Computed values

At the PET-MAD-S 1.6 (machine-learned potential) level, CN2VW2 [Cm, No. 8] ((010)-plane biaxial strain: -1.5%) shows a strain energy per atom of 9.164 meV atom⁻¹ and a mean in-plane normal stress in the tension-positive convention of -10.12 GPa.
According to DFT-PBEsol, C6MoTi5 [C2/m, No. 12] has an atomic volume of 9.9 Å3/atom.